Computed values

P-doped Σ3 (112)[1-10] symmetric tilt grain boundary of fcc Cu, solute in place of Cu, solute density per area 6.39 nm⁻² / LAK + Landauer transport (remark: the same calculation in r2SCAN missed its lab check on pure metals' clean boundaries; may not be converged) / solute-induced increase in specific grain boundary resistance 0.58 fΩ m² / specific resistance 0.690 fΩ m² / mean electron reflectivity 43.7 % / G/A (Landauer) 0.6332 ×10¹⁵ S/m²
P at the Σ7 (321)[-111] symmetric tilt grain boundary in bcc Mo, substituting for Mo, 5.38 solute atoms per nm² / LAK + Landauer transport (remark: the same calculation in r2SCAN missed its lab check on pure metals' clean boundaries; the solute changed the boundary's structure; may not be converged) / solute-induced increase in specific grain boundary resistance 0.379 fΩ m² / specific resistance 1.18 fΩ m² / mean electron reflectivity 57.5 % / G/A (Landauer) 0.4870 ×10¹⁵ S/m²
Mo guest atoms at the symmetric (11-23)[1-100] tilt boundary of hcp Ru, solute in place of Ru, solute density per area 3.63 nm⁻² / PBEsol + Landauer transport (remark: the same calculation in r2SCAN missed its lab check on pure metals' clean boundaries; may not be converged) / solute-induced increase in specific grain boundary resistance 0.013 fΩ m² / specific resistance 0.661 fΩ m² / mean electron reflectivity 53.4 % / G/A (Landauer) 0.8079 ×10¹⁵ S/m²
substitutional P on the Ru site at the Σ5(310)[001] symmetric tilt grain boundary of CsCl-type RuAl, areal solute density 1.18 atoms/nm² / LAK + Landauer transport (remark: the same calculation in r2SCAN missed its lab check on pure metals' clean boundaries; may not be converged) / solute-induced increase in specific grain boundary resistance 0 fΩ m² / specific resistance 2.57 fΩ m² / mean electron reflectivity 77.0 % / G/A (Landauer) 0.2991 ×10¹⁵ S/m²
Cl substituting for Al at the Σ3 (112)[1-10] symmetric tilt grain boundary in CsCl-type NiAl, 4.98 solute atoms per nm² / PBEsol + Landauer transport (remark: the same calculation in r2SCAN missed its lab check on pure metals' clean boundaries; the solute changed the boundary's structure; may not be converged) / solute-induced increase in specific grain boundary resistance 0.854 fΩ m² / specific resistance 1.13 fΩ m² / mean electron reflectivity 54.4 % / G/A (Landauer) 0.4792 ×10¹⁵ S/m²
S at the (221)[1-10] Σ9 STGB of fcc Rh, interstitial site, solute coverage 1.15 atoms/nm² / r²SCAN + Landauer transport (remark: this method missed its lab check on pure metals' clean boundaries; may not be converged) / solute-induced increase in specific grain boundary resistance 0.034 fΩ m² / specific resistance 0.438 fΩ m² / mean electron reflectivity 49.7 % / G/A (Landauer) 1.135 ×10¹⁵ S/m²
Ta at the Σ11 (113)[1-10] symmetric tilt grain boundary in fcc Ir, solute in place of Ir, solute density per area 8.16 nm⁻² / PBEsol with spin–orbit coupling + Landauer transport (remark: the same calculation in r2SCAN missed its lab check on pure metals' clean boundaries; may not be converged) / solute-induced increase in specific grain boundary resistance 0.608 fΩ m² / specific resistance 0.936 fΩ m² / mean electron reflectivity 64.5 % / G/A (Landauer) 0.6890 ×10¹⁵ S/m²